Simulation summary

α-cristobalite SiO2(101) surface with 4.9 single silanol groups per nm², those unreacted O-H bonds that were held in place (5 per cell) around the step O-SiMe3* + MgCp2 → O-Mg(C5H5)* + Si(C5H5)Me3 (earlier: SiMe3(NMe2) binds at O-H and loses NMe2 as HNMe2), simulation cell of 1.6 nm² by finite-field PBEsol (remark: not checked against measurements; the product may have lower forms; each bond is taken as a local mode) => total IR intensity of their stretching modes after the reaction step (electric field normal to the surface) 25 km/mol